porous low-k organosilicate glass (SiCOH) with two methyl groups per three Si atoms (simulated as Si27C18O45H54), reaction Si-O + HF → Si-F + H-O of one molecule with one Si-O bond, at one 1.63 Å bond picked as typical, with the attacked Si bonded to 3 O and 1 C, and the leaving O to 2 Si at an angle of 133° to the bond, in the product / r2SCAN+rVV10 (remark: the glass is a bond-switching model) / leaving-group distance d(Si–O_lg) at the attacked Si: 2.97 Å / distance from the molecule-derived F to the attacked Si site: 1.60 Å / separation between the incoming molecule's F and the transferred H: 3.30 Å / distance d(O–H) between the leaving and transferred atoms: 0.97 Å